TiNbTa2Si8 [C222], -3.6% biaxial strain in the (010) plane
functional: DFT-PBE
unit cell dimension a: 4.634 Å
b-axis length: 8.600 Å
cell length c: 16.73 Å
ρ: 7.248 g/cm^3
mean nearest-neighbor separation: 2.465 Å
minimum first-shell distance around Ti: 2.499 Å

gallium aluminum nitride GaAlN$_{2}$ [P4/mmm, tetragonal]
functional: DFT-PBE
unit cell dimension a: 2.954 Å
cell length c: 4.182 Å
ρ: 5.675 g/cm^3
mean nearest-neighbor separation: 2.089 Å

strontium lutetium nickel oxide Sr$_{2}$LuNi$_{3}$O$_{8}$ [P4/mmm, tetragonal]
functional: PBE+U
unit cell dimension a: 3.833 Å
cell length c: 11.39 Å

Ge$_{3}$C [P3m1, trigonal], uniaxial strain ε = -2.4% along [11$\bar{2}$0]
functional: DFT-PBEsol
unit cell dimension a: 3.612 Å
cell length c: 12.15 Å
ρ: 5.655 g/cm^3
mean nearest-neighbor separation: 2.138 Å
minimum first-shell distance around C: 1.993 Å
maximum first-shell C–neighbour separation r$_{max}$: 2.177 Å

Ge$_{2}$Sn$_{3}$Si$_{3}$ [R3m, rhombohedral], at p = 2 GPa
functional: DFT-PBEsol
unit cell dimension a: 4.145 Å
cell length c: 40.58 Å
ρ: 4.831 g/cm^3
mean nearest-neighbor separation: 2.490 Å
minimum first-shell distance around Sn: 2.552 Å
maximum first-shell Sn–neighbour separation r$_{max}$: 2.628 Å

vanadium tungsten oxide VWO$_{5}$ [Pmn2$_{1}$, orthorhombic], at p = 6 GPa
functional: DFT-PBEsol
unit cell dimension a: 3.785 Å
b-axis length: 3.766 Å
cell length c: 11.94 Å
ρ: 6.140 g/cm^3
mean nearest-neighbor separation: 1.801 Å
average first-shell bond length around the V site: 1.628 Å

Ta3NbO10 [Pm]
functional: DFT (LDA)
unit cell dimension a: 5.622 Å
b-axis length: 3.521 Å
cell length c: 11.76 Å
ρ: 5.676 g/cm^3
mean nearest-neighbor separation: 1.847 Å
interaxial angle β in the conventional cell: 90.03 degrees

Ti$_{2}$V$_{2}$Si$_{3}$Pd [Pm, monoclinic], uniaxial strain ε = +1% along [001]
functional: DFT-r2SCAN
unit cell dimension a: 5.115 Å
b-axis length: 3.585 Å
cell length c: 6.391 Å
ρ: 5.512 g/cm^3
mean nearest-neighbor separation: 2.458 Å
minimum first-shell distance around Pd: 2.352 Å

Pb2HfTiO6 [P4mm], -1.6% biaxial strain in the (110) plane
functional: DFT-PBEsol
unit cell dimension a: 5.618 Å
cell length c: 4.120 Å
ρ: 9.410 g/cm^3
mean nearest-neighbor separation: 2.040 Å
minimum first-shell distance around Pb: 2.533 Å
maximum first-shell Pb–neighbour separation r$_{max}$: 2.842 Å

In2AlGaO6 [R3], -2% biaxial strain in the (0001) plane
functional: DFT-PBE
unit cell dimension a: 5.160 Å
cell length c: 14.01 Å
ρ: 6.514 g/cm^3
mean nearest-neighbor separation: 1.957 Å
minimum first-shell distance around Ga: 1.949 Å
maximum first-shell Ga–neighbour separation r$_{max}$: 2.114 Å

In$_{2}$PSb [R3m, rhombohedral], uniaxial strain ε = -2.4% along [1$\bar{1}$00]
functional: DFT-PBE
unit cell dimension a: 4.380 Å
cell length c: 22.00 Å
ρ: 5.126 g/cm^3
mean nearest-neighbor separation: 2.646 Å
minimum first-shell distance around Sb: 2.783 Å
maximum first-shell Sb–neighbour separation r$_{max}$: 2.865 Å

Pt$_{4}$S$_{3}$Se$_{5}$ [P3m1, trigonal], under biaxial strain of -2.4% in the (0001) plane
functional: PBE+D3(BJ)
unit cell dimension a: 3.611 Å
cell length c: 19.72 Å
ρ: 9.478 g/cm^3
mean nearest-neighbor separation: 2.451 Å
minimum first-shell distance around S: 2.412 Å
maximum first-shell S–neighbour separation r$_{max}$: 2.413 Å